Calculated properties

rev-vdW-DF2//r2SCAN+rVV10 run on clean W(110) surface, reaction SiH2(NEt2)2 → SiH(NEt2)2* + H* (SiH2(NEt2)2 = bis(diethylamino)silane) at a full inhibitor layer of aniline (bound by aniline → C6H6N* + ½ H2; 2.7 per nm²), surface cell area 1.48 nm² (remark: not checked against measurements; the top may be a constrained point on the way into the layer) finished: energy of the transition state with respect to the separated reactants = -0.14 eV, TS energy on the inhibited surface relative to that on the uninhibited surface, each at its best site = 3.27 eV
transition-state theory on r2SCAN+rVV10 run on bare Ru(0001), bis(cyclopentadienyl)cobalt adsorbed on a full inhibitor layer of aniline (bound by aniline → C6H6N* + ½ H2; 1.9 per nm²), less one molecule per cell,, 1.57 nm² cell, gas at 10 Pa (remark: not checked against measurements; with estimated vibrations) finished: base-10 logarithm of the equilibrium fractional coverage of the intact adsorbate at 250 °C, without reactions = 0.0
r2SCAN+rVV10 run on TiN(111), with a full layer of O in the places of the next N, and H on one O in three, carrying the product of O-H* + Ru(acac)2(CO)2 → O-Ru(acac)(CO)2* + Hacac, reaction Ru(acac)(CO)2* + H2 → RuH(CO)2* + Hacac, surface cell area 1.62 nm² (remark: the precursor's own reaction is doubtful) finished: partial charge of the reacting Ru atom at the transition state from Bader analysis = 1.15 e
r2SCAN+rVV10 run on OH-terminated amorphous HfO2 (6.7 OH nm⁻²), reaction O-H* + HfCpCl3 → O-HfCl3* + CpH (HfCpCl3 = trichloro(cyclopentadienyl)hafnium) at a full inhibitor layer of butanethiol (bound by BuSH + OH* → C4H9S* + H2O; 3.3 per nm²), less one molecule per cell,, surface cell area 1.19 nm² (remark: one patch of a glass that a learned potential made) finished: reacting H···C separation at the transition state = 1.30 Å, reacting Hf···O separation at the transition state = 1.98 Å, reacting O···H separation at the transition state = 1.37 Å, shortest reacting Hf–C bond distance in the transition-state structure, of 5 = 2.60 Å, longest reacting Hf–C distance at the TS (of 5) = 3.51 Å
transition-state theory on HSE06-D3(BJ)//r2SCAN+rVV10 run on OH-terminated amorphous SiO2 (4.1 OH nm⁻²), reaction Mo(CO)6 → Mo(CO)5* + CO at a full inhibitor layer of octylphosphonic acid (bound by OctPO3H2 + OH* → PC8H18O3* + H2O; 4.1 per nm²), less one molecule per cell,, 1.45 nm² supercell, gas pressure 10 Pa (remark: not checked against measurements; an unconfirmed saddle; one patch of a glass that a learned potential made; the reference layer relaxed to a lower form; the slab has a lower form; with estimated vibrations) finished: log k (base 10, k in s⁻¹) for the surface reaction from the adsorbed state at 250 °C = -7.7
r2SCAN+rVV10 run on clean Cu(111) surface, reaction [C6H5N]H* + HfCp(OMe)3 → [C6H5N]Hf(C5H5)(OMe)2* + MeOH (HfCp(OMe)3 = (cyclopentadienyl)trimethoxohafnium) at a full inhibitor layer of aniline (bound by aniline → C6H6N* + ½ H2; 5.4 per nm²), less one molecule per cell,, surface cell area 1.48 nm² finished: partial charge of the reacting N atom at the transition state from Bader analysis = -1.44 e, partial charge of the reacting H atom at the transition state from Bader analysis = 0.56 e, partial charge of the reacting Hf atom at the transition state from Bader analysis = 2.54 e, partial charge of the reacting O atom at the transition state from Bader analysis = -1.23 e
transition-state theory on rev-vdW-DF2//r2SCAN+rVV10 run on Si(100)-(2×1):H with one H per dimer atom, reaction Ru(acac)2(CO)2 → Ru(acac)(CO)2* + acac* (opening one of the surface's Si-Si bonds; Ru(acac)2(CO)2 = bis(acetylacetonato)dicarbonylruthenium), 2.36 nm² supercell, gas pressure 10 Pa (remark: this method missed its lab check on sticking probabilities; a higher saddle may lie on the way; a lower path may exist; other bonds change too; the product can fall back, so it assumes a further step that takes 1 s; the saddle may be that of another motion; with estimated vibrations) finished: log10 of the site-normalised net rate (s⁻¹) at 150 °C, parallel reactions not considered = -19.8, log10 of the site-normalised net rate (s⁻¹) at 250 °C, parallel reactions not considered = -18.9, log10 of the site-normalised net rate (s⁻¹) at 350 °C, parallel reactions not considered = -18.3, log10 of the site-normalised net rate (s⁻¹) at 450 °C, parallel reactions not considered = -17.8
transition-state theory on rev-vdW-DF2//r2SCAN+rVV10 run on NH2/NH-terminated amorphous Si3N4 (4.3 NH2/nm², 4.3 NH/nm²), reaction [C9H21NO3Si]H* + HfCl4 → [C9H21NO3Si]HfCl3* + HCl at a full inhibitor layer of (3-aminopropyl)triethoxysilane (bound by APTES → SiC9H22NO3* + H*; 1.7 per nm²), 1.16 nm² supercell, gas pressure 10 Pa (remark: not checked against measurements; from a constrained structure, not a true saddle; its edge-sharing tetrahedra may be unusually reactive; one patch of a glass that a learned potential made; the products lie above the transition state; the reference layer relaxed to a lower form; the slab has a lower form; with estimated vibrations) finished: log k (base 10, k in s⁻¹) for the surface reaction from the adsorbed state at 250 °C = -2.4
transition-state theory on optB88-vdW//r2SCAN+rVV10 (no better than guessing on published processes) run on Pt(111) (bare) against a-Si3N4 terminated by NH2 at 4.3 per nm² and NH at 4.3 per nm², initial uptake of tris(acetylacetonato)ruthenium with no inhibitor, 10 Pa precursor partial pressure (remark: r2SCAN+rVV10 missed its lab check on sticking probabilities; first steps on ideal surfaces, not a film's selectivity; one patch of a glass that a learned potential made; the limits are for a further step that takes 1 s or no time; the slab has a lower form; this approach missed its lab check on selectivity; uptake on Pt(111) may be too high) finished: lower bound on log10(r_uptake on Pt(111) / r_uptake on Si3N4) at 350 °C = 8.5, maximum log10 ratio of uptake rates, Pt(111) over Si3N4, at 350 °C (upper bound) = 9.6
transition-state theory on rev-vdW-DF2//r2SCAN+rVV10 run on pristine Si–Co–Si trilayer-terminated CoSi2(111), reaction Hf(NMe2)4 → C8H23HfN4* + H* (by C-H scission; Hf(NMe2)4 = tetrakis(dimethylamido)hafnium), 1.10 nm² supercell, gas pressure 10 Pa (remark: this method missed its lab check on sticking probabilities) finished: log10 of the reverse rate constant in s⁻¹ at 250 °C = 10.0
optB88-vdW//r2SCAN+rVV10 run on hydroxylated (0001) surface of hexagonal La2O3 with 10.0 OH groups per nm², tricarbonyl(trimethylenemethane)ruthenium adsorbed on a full inhibitor layer of butanethiol (bound by BuSH + OH* → C4H9S* + H2O; 5.8 per nm²), surface cell area 1.20 nm² (remark: not checked against measurements; the slab has a lower form; the surface has many forms, and lower ones may exist) finished: adsorption energy of the intact molecule, negative when bound = -0.48 eV